Simulation summary

Compound & Theory & Remark & Result & measured \\
\hline
P21/c La2Si2O7(011) on Amm2 BaTiO3(010) & r²SCAN+rVV10 with HSE06 band edges & - & valence band lineup (La$_{2}$Si$_{2}$O$_{7}$ measured from BaTiO$_{3}$) -0.54 eV; conduction band lineup (La$_{2}$Si$_{2}$O$_{7}$ measured from BaTiO$_{3}$) 2.90 eV & - \\
MgSe(100) [Fm-3m] with a Si$_{3}$N$_{4}$(10-10) [P6$_{3}$/m] overlayer & r²SCAN+rVV10 with HSE06 band edges & - & valence band lineup (Si$_{3}$N$_{4}$ measured from MgSe) -0.80 eV; conduction band lineup (Si$_{3}$N$_{4}$ measured from MgSe) 2.45 eV & - \\
SrNiF$_{6}$(11-20) [R-3m] with a Ga$_{2}$O$_{3}$(100) [C2/m] overlayer & r²SCAN+rVV10 with HSE06 band edges & - & valence band lineup (Ga$_{2}$O$_{3}$ measured from SrNiF$_{6}$) 2.32 eV; conduction band lineup (Ga$_{2}$O$_{3}$ measured from SrNiF$_{6}$) 2.66 eV & - \\
InGaAs$_{2}$(001) [P-4m2] [zincblende (100)] with an InAs(100) [F-43m] overlayer, coincidence cell 4 & HSE06 & not checked against measurements & valence band lineup (InAs measured from InGaAs$_{2}$) -0.05 eV; conduction band lineup (InAs measured from InGaAs$_{2}$) -0.35 eV & - \\
AlGaN$_{2}$(010) [Pmc2$_{1}$] [wurtzite (10-10)] with a BN(0001) [P6$_{3}$/mmc] overlayer & r²SCAN+rVV10 with HSE06 band edges & - & valence band lineup (BN measured from AlGaN$_{2}$) 0.35 eV; conduction band lineup (BN measured from AlGaN$_{2}$) 1.47 eV & - \\
In$_{4}$Se$_{3}$(010) [Pnnm] with a ZnAl$_{2}$Te$_{4}$(100) [I-4] overlayer & r²SCAN+rVV10 with HSE06 band edges & - & valence band lineup (ZnAl$_{2}$Te$_{4}$ measured from In$_{4}$Se$_{3}$) -2.10 eV; conduction band lineup (ZnAl$_{2}$Te$_{4}$ measured from In$_{4}$Se$_{3}$) -0.53 eV & - \\
Pmn21 Cu2MgSiS4(010) on R-3m RbHoSe2(0001) & r²SCAN+rVV10 with HSE06 band edges & 4f levels left out & valence band lineup (Cu$_{2}$MgSiS$_{4}$ measured from RbHoSe$_{2}$) -2.91 eV; conduction band lineup (Cu$_{2}$MgSiS$_{4}$ measured from RbHoSe$_{2}$) -2.36 eV & - \\
CdSe(100) [F-43m] with a CoO(100) [Fm-3m] overlayer & r²SCAN+rVV10 with HSE06 band edges & - & valence band lineup (CoO measured from CdSe) 0.20 eV; conduction band lineup (CoO measured from CdSe) 2.42 eV & - \\
GaP(111)B [F-43m] with an AlP(111)A [F-43m] overlayer, coincidence cell 3 & HSE06 & not checked against measurements & valence band lineup (AlP measured from GaP) -0.60 eV; conduction band lineup (AlP measured from GaP) -0.55 eV & the interface of AlP with GaP (zincblende): valence band offset = 0.55 eV (GaP's edge is the higher) \\
AlInP$_{2}$(001) [P-4m2] [zincblende (100)] with a ZnGeAs$_{2}$(100) [I-42d] overlayer, coincidence cell 3 & HSE06 & not checked against measurements & valence band lineup (ZnGeAs$_{2}$ measured from AlInP$_{2}$) 0.72 eV; conduction band lineup (ZnGeAs$_{2}$ measured from AlInP$_{2}$) -0.42 eV & - \\
HfO$_{2}$(110) [Fm-3m] with a HfZrO$_{4}$(001) [P-1] [baddeleyite (001)] overlayer & r²SCAN+rVV10 with HSE06 band edges & - & valence band lineup (HfZrO$_{4}$ measured from HfO$_{2}$) -0.18 eV; conduction band lineup (HfZrO$_{4}$ measured from HfO$_{2}$) -0.24 eV & - \\
Si$_{2}$N$_{2}$O(110) [Cmc2$_{1}$] with a RhF$_{3}$(01-12) [R-3c] overlayer & r²SCAN+rVV10 with HSE06 band edges & - & valence band lineup (RhF$_{3}$ measured from Si$_{2}$N$_{2}$O) -0.38 eV; conduction band lineup (RhF$_{3}$ measured from Si$_{2}$N$_{2}$O) -3.82 eV & - \\